Q: What does r²SCAN+rVV10 give for the reaction GaCl(g) + NH2* → NH(GaHCl)* (insertion in a surface bond) at a surface Ga atom on GaN(0001) with H background coverage around the reaction site (75% H coverage of the top-layer atoms, H bonded to a neighbouring Ga, lateral cell area 1.05 nm²) (remark: the surface rearranged as it relaxed)?
A: The zero-point correction to E_a from the adsorbed state is -0.19 eV, the difference in zero-point energy between the transition state and the separated reactants is -0.14 eV, the zero-point correction to E_ads before reaction is 0.04 eV and the change in zero-point energy from the separated reactants to the product is -0.10 eV.

Q: What does PBEsol ΔSCF on r²SCAN geometries give for the O–Al complex (O_C–Al_C) in cubic C (carbon) (Fd-3m) (charge -1, atom: O with 2 C at 1.40 Å and 1 Al at 1.67 Å, part of the defect) (remark: such values missed their lab check)?
A: The ΔE_B(O 1s) relative to O_i (q = 0) is 0.39 eV.

Q: What does r2SCAN meta-GGA give for P-4m2 Si3Ge with 3.12% of the Ge atoms replaced by P (3.8×10²⁰ cm⁻³) (ordered alloy phase, neutral dopant superlattice, r2SCAN cell parameters of the undoped host, -42m symmetry at the dopant) (remark: not checked against measurements)?
A: The average bond length around P is 2.357 angstrom, the off-site displacement of the phosphorus atom is 0.00 angstrom and the mean radius R_1 of the replaced atom's first coordination shell in the dopant-free host is 2.396 angstrom.

Q: What does HSE06 on r²SCAN geometries give for an O atom (bonded to 1 In, 1 Ga and 1 Zn; 3.29 Å from the defect) at an O vacancy holding two H (charge 0; as two H on metals; the missing O was bonded to 2 In and 1 Zn; nearest metals In at 2.0 Å, Zn at 2.1 Å, In at 2.1 Å, Zn at 3.6 Å and Zn at 3.6 Å) in amorphous InGaZnO4 of low density (5.53 g/cm³) (remark: such values missed their lab check; a learned potential made the glass)?
A: The nuclear quadrupole coupling constant C_Q of ¹⁷O is 5.49 MHz.